DFT (r2SCAN) run on CuAg₂Zn₄ [C2/m] finished: colour parameter L* = 92, a* value = -2, CIELAB b* = 6, CIE 1976 a,b chroma = 6
DFT (r2SCAN) run on Mg₆ZnGa [Amm2] finished: electron population outside the atomic regions per formula unit = 2.56
DFT (r2SCAN) run on Ca₄InGe₃ [Pmm2] finished: nearest-neighbour spacing d(Ge–Ge) = 2.63 Å, closest In–Ge contact distance = 2.72 Å, closest Ca–Ge contact distance = 3.08 Å
DFT (r2SCAN) run on PtScF₇ [P2₁/c] finished: electron effective mass = 4.80 m0
DFT (r2SCAN) run on Rh₃PdZn₄ [I4/mmm] finished: Rh 4d electron count per atom (filled states) = 8.8, Rh 4d-band center vs. E_F (occupied states) = -1.93 eV, Pd 4d electron count per atom (filled states) = 9.5, Pd 4d-band center vs. E_F (occupied states) = -3.02 eV, Zn 3d electron count per atom (filled states) = 10, Zn 3d-band center vs. E_F (occupied states) = -6.83 eV
r2SCAN+rVV10 run on RbLiTlI3 [P21/m] finished: calculated minimum direct band gap with spin-orbit coupling = 3.13 eV
DFT (r2SCAN) run on Hf4FeSi [P4/mcc] finished: Bader volume averaged over Hf sites = 17.8 Å^3, Bader volume averaged over Fe sites = 18.7 Å^3, Bader volume averaged over Si sites = 20.8 Å^3
r2SCAN+rVV10 run on YBr₃ [R-3] finished: 11 component of the elastic stiffness tensor in Voigt notation = 27.7 GPa, 12 component of the elastic stiffness tensor in Voigt notation = 13.0 GPa, 13 component of the elastic stiffness tensor in Voigt notation = 4.1 GPa, 33 component of the elastic stiffness tensor in Voigt notation = 19.9 GPa, 44 component of the elastic stiffness tensor in Voigt notation = 5.1 GPa, 14 component of the elastic stiffness tensor in Voigt notation = 0.0 GPa